Calculated properties

formula & symmetry & system & functional & remark & E$_f$ [eV] \\
\hline
Ge7Si4C3 & R3m & neutral Si vacancy (site 2 of 4), 42-atom cell, from the pure elements & hybrid DFT (HSE06) & doubtful: it includes the strain energy of another functional's geometry & 0.98 \\
Ti$_2$FeCoSb$_2$ & R3m & neutral Sb-on-Co antisite defect (SbCo), 24-atom cell, from the pure elements & r2SCAN+rVV10 & - & 3.66 \\
TaNb2VN4 & P3m1 & neutral Nb vacancy (site 2 of 2), 32-atom cell, from the pure elements & SevenNet-l3i5 (machine-learned potential) & - & 2.45 \\
Au$_6$In$_2$Sn & C2/m & neutral In-on-Au antisite defect (InAu) (next to 5 Au, 4 In and 1 Sn), 27-atom cell, from the pure elements & BEEF-vdW & doubtful: it includes the strain energy of another functional's geometry & 0.51 \\
BaCo$_2$Ga$_9$ & P6/mmm & neutral Ga vacancy defect (VGa) (2-fold site), 24-atom cell, from the pure elements & vdW-DF-cx & doubtful: it includes the strain energy of another functional's geometry & 1.71 \\
Sc$_5$Sb$_4$Bi & Immm & neutral Sc vacancy defect (VSc) (site 1 of 3), 30-atom cell, from the pure elements & DFT (r2SCAN) & - & 3.88 \\
Ni$_8$Ge & I4/mmm & neutral Ni vacancy defect (VNi) (next to 1 Ge and 11 Ni), 27-atom cell, Ge-rich & BEEF-vdW & doubtful: it includes the strain energy of another functional's geometry & 1.20 \\
Sc$_3$Te$_4$ & Cmmm & neutral Te vacancy defect (VTe) (4-fold site), 28-atom cell, Sc-rich & DFT (r2SCAN) & - & 1.34 \\
ordered PtS$_{0.2}$Se$_{1.8}$ & P3m1 & neutral Se vacancy defect (VSe) (site 1 of 9), 45-atom cell, from the pure elements & rVV10 & - & 1.62 \\
MgTi2C & P63/mmc & neutral Mg vacancy, 32-atom cell, from the pure elements & DFT (LDA) & doubtful: it includes the strain energy of another functional's geometry & 1.81 \\
TaWS4 & Pmmn & neutral S vacancy (next to 2 Ta and 1 W), 24-atom cell, from the pure elements & r2SCAN+D3(BJ) & - & 3.38 \\
PdAu6Sn & P-6m2 & neutral Pd-on-Au antisite (site 2 of 2), 24-atom cell, from the pure elements & DFT (PBEsol) & - & -0.38 \\
TiMoAl$_6$ & P4/mmm & neutral Al-on-Mo antisite defect (AlMo), 32-atom cell, from the pure elements & DFT (PBEsol) & - & 1.75 \\
Mg$_2$Cd$_3$HgTe$_6$ & P$\bar{4}$m2 & neutral Te vacancy defect (VTe) (site 2 of 3), 24-atom cell, from the pure elements & DFT (PBEsol) & - & 2.63 \\
AgRhGeS$_4$ & Imma & neutral S-on-Ge antisite defect (SGe), 28-atom cell, from the pure elements & DFT (PBEsol) & - & 2.46 \\
Fe15Si & Pm-3m & neutral Si-on-Fe antisite (site 1 of 4), 32-atom cell, Fe-rich & DFT (r2SCAN) & - & 0.04 \\
SnAl$_2$O$_4$ & Ama2 & neutral Al vacancy defect (VAl), 42-atom cell, from the pure elements & SevenNet-0 (machine-learned potential) & - & 7.97 \\
Ca$_2$Cu$_3$ZnGe$_4$ & P$\bar{4}$m2 & neutral B at an interstitial site (B$_{\mathrm{i}}$), 30-atom cell, from the pure elements & r2SCAN+SOC & doubtful: it includes the strain energy of another functional's geometry & 2.58 \\
Ga$_8$NP$_7$ & R3 & neutral P vacancy defect (VP) (site 3 of 3), 32-atom cell, from the pure elements & r2SCAN+rVV10 & - & 1.92 \\
ordered WS$_{1.5}$Se$_{0.5}$ & Imm2 & neutral H at an interstitial site (H$_{\mathrm{i}}$), 24-atom cell, from the pure elements & HSE06+D3(BJ) & doubtful: it includes the strain energy of another functional's geometry & 1.52 \\
VRu$_2$Ga & Fm$\bar{3}$m & neutral Ga-on-vanadium antisite defect (Ga$_{\mathrm{V}}$), 32-atom cell, from the pure elements & DFT (r2SCAN) & - & 0.83 \\
Ag$_2$HgGeS$_2$Te$_2$ & Fmm2 & neutral Ge vacancy defect (VGe), 32-atom cell, from the pure elements & DFT (r2SCAN) & - & 2.38 \\
TiCu$_6$Al$_6$ & C2/m & neutral Cu vacancy defect (VCu) (site 1 of 2), 26-atom cell, from the pure elements & DFT (PBEsol) & - & 1.25 \\
Sr$_2$Zn$_7$Al & P$\bar{4}$m2 & neutral Zn vacancy defect (VZn) (site 4 of 5), 30-atom cell, from the pure elements & DFT (PBEsol) & doubtful: it relaxed to a cell whose proportions differ from the given one's by over 8% & 1.07 \\
yttrium niobate (YNbO$_4$) & P2/c & neutral Nb interstitial (Nb$_{\mathrm{i}}$), 24-atom cell, from the pure elements & DFT (PBEsol) & - & 2.74 \\
Y$_2$Ni$_4$ZnAs$_3$ & P$\bar{4}$m2 & neutral Ni interstitial (Ni$_{\mathrm{i}}$), 30-atom cell, from the pure elements & DFT (PBEsol) & - & 1.98 \\
Ba$_8$RhAu$_4$ & R$\bar{3}$m & neutral Rh-on-Au antisite defect (RhAu) (site 1 of 2), 26-atom cell, from the pure elements & SOGGA & doubtful: it includes the strain energy of another functional's geometry & 2.01 \\
Ca$_3$Sn & P6$_3$/mmc & neutral Sn interstitial (Sn$_{\mathrm{i}}$), 24-atom cell, Sn-rich & SG4 & doubtful: it includes the strain energy of another functional's geometry & -0.27 \\
CaLa$_2$In$_9$ & P4/mmm & neutral La vacancy defect (VLa), 24-atom cell, from the pure elements & DFT (PBEsol) & doubtful & 2.93 \\
Ba$_5$Sr$_4$ & I4/mmm & neutral Ba vacancy defect (VBa) (next to 8 Ba), 27-atom cell, Ba-rich & PET-OMat-S (machine-learned potential) & - & 0.81 \\
ScAu$_4$Zn$_3$ & P4/mmm & neutral Zn vacancy defect (VZn) (site 3 of 3), 32-atom cell, from the pure elements & DFT (PBEsol) & - & 0.72 \\
ordered PtS$_{0.5}$SeTe$_{0.5}$ & Pm & neutral Se vacancy defect (VSe) (site 1 of 4), 24-atom cell, from the pure elements & r2SCAN+D3(BJ) & - & 2.21 \\